Compound; Case; Method; Remark; Result
(101) surface of α-cristobalite SiO2 with a single-silanol density of 4.9 nm⁻²; "surface O atom (bonded to H and Si, and to Ga of the adsorbate; donating an H bond to O; 0.1 Å below the adsorbate-free surface's top heavy atom) beside the adsorbed product of the step Ga-O-H* + Hf(NMe2)4 → Ga-O-Hf(NMe2)3* + HNMe2 (earlier: GaMe3 binds at O-H and loses Me as CH4, then H2O replaces the grafted group's Me with OH, releasing CH4 (twice)), at a coverage of 0.61/nm²"; HSE06 ΔSCF on r²SCAN+rVV10 geometries; "its lab check passed, but had no case like this; the product may have lower forms"; "binding energy E_b of the oxygen 1s level with respect to the vacuum level of the surface without adsorbates (calibrated to one measured line) 539.61 eV; O 1s core-level shift with respect to the substrate line 1.66 eV"
amorphous HfO2 with 6.7 OH per nm²; "surface O atom (bonded to H and Hf, and to C of the adsorbate; donating an H bond to O; 0.4 Å below the adsorbate-free surface's top heavy atom) beside intact adsorbed MeCHO, coverage 0.84 per nm²"; r²SCAN ΔSCF on r²SCAN+rVV10 geometries; "its lab check passed, but had no case like this; one small patch, and a learned potential made the glass; a bond of the surface opens"; "binding energy E_b of the oxygen 1s level with respect to the vacuum level of the surface without adsorbates (calibrated to one measured line) 537.50 eV; O 1s core-level shift with respect to the substrate line 3.15 eV; initial-state term of ΔE_B(O 1s) relative to the substrate line 1.83 eV; final-state component of the O 1s CLS (referenced to the substrate line) 1.32 eV"